[LAK on r²SCAN geometries] amorphous Ga2O3, Ga atom (bonded to 5 O at 1.83 to 2.13 Å), defect-free, quenched sample 1 (remark: such values missed their lab check; a learned potential made the glass): ⁷¹Ga QCC (C_Q) = -18.0 MHz
[scalar-relativistic r²SCAN] an isolated pair of neutral Ar and Pd atoms, lowest electronic state found, spin-unrestricted: ⟨S²⟩ value at R = 0.6 Å = 0.00, ⟨S²⟩ value at R = 0.7 Å = 0.00, ⟨S²⟩ value at R = 0.8 Å = 0.00, ⟨S²⟩ value at R = 0.9 Å = 0.00, ⟨S²⟩ value at R = 1 Å = 0.00, ⟨S²⟩ value at R = 1.1 Å = 0.00